Computed values

compound, case, method, remark, result
"Cu(100), with half a layer of Cl in fourfold hollows (c(2×2))", "reaction SiMe3(NMe2) → C5H14NSi* + H* (by C-H scission, with the H going to the surface's Cl; SiMe3(NMe2) = (dimethylamino)trimethylsilane), lateral cell area 1.01 nm², under 10 Pa of gas", transition-state theory on r2SCAN+rVV10, "this method missed its lab check on sticking probabilities; a by-product's leaving isn't counted; the product can fall back, so it assumes a further step that takes 1 s; with estimated vibrations", "log10(net TOF / s⁻¹) at 150 °C, without competing reactions -25.2; log10(net TOF / s⁻¹) at 250 °C, without competing reactions -23.0; log10(net TOF / s⁻¹) at 350 °C, without competing reactions -21.5; log10(net TOF / s⁻¹) at 450 °C, without competing reactions -20.4"
amorphous InGaZnO4 (cooled at 3 K/ps), "Zn atom (bonded to 4 O; 3.40 Å from the defect) at an O vacancy holding one H (charge -1; as H on metal; the missing O was bonded to 2 In, 1 Ga and 1 Zn; nearest metals In at 1.3 Å, In at 2.1 Å, Ga at 2.3 Å, Zn at 2.7 Å and Ga at 3.4 Å)", HSE06 on r2SCAN geometries, "such values missed their lab check; a learned potential made the glass; metals trap two of the electrons, and in HSE06 such forms are almost never as stable as charge +1", zinc-67 quadrupolar coupling C_Q 22.4 MHz